DFT results

| compound | symmetry | system | theory | remark | workfunction [eV] |
|---|---|---|---|---|---|
| InBiS2 | - | (100)-oriented film, thickness t ≈ 12 Å (ordered-cell indices), Te substitution at the outermost S sites | HISS+SOC | doubtful | 4.62 |
| Pb5Se2Te3 (100) | No. 139 | film 6.7 angstroms in thickness | DFT (PBEsol) | - | 4.30 |
| RuIr5 (110) | No. 123 | film 7.6 angstroms in thickness | DFT (LDA) | - | 5.54 |
| K2N2Cl (010) | No. 12 | film 12.6 angstroms in thickness | DFT (r2SCAN) | - | 1.58 |
| Hf2TaIr (110) | No. 123 | film 6.9 angstroms in thickness | r²SCAN+rVV10 | - | 4.44 |
| Sc3Hf2NbN6 | C2/m | (010) surface, 14.1 Å film | BEEF-vdW | - | 3.25 |
| Zr2Ti2N3 (001) | No. 12 | film 10.2 angstroms in thickness | HSE12 | - | 3.49 |
| Sr2PtIn6 | P-3m1 | (10-10) surface, 5.7 Å film | hybrid DFT (HSE06) | - | 2.81 |
| BaCu2Si (11-20) | No. 194 | film 10.3 angstroms in thickness | DFT (LDA) | - | 2.44 |
| ScZr3In3 (0001) | No. 176 | film 7.3 angstroms in thickness | DFT (r2SCAN) | - | 4.06 |
| Rh4Ni (001) | No. 71 | film 13.2 angstroms in thickness | MS0 | - | 4.76 |
| MgLaPd (10-10) | No. 189 | film 6.6 angstroms in thickness | hybrid DFT (HSE06) | - | 2.70 |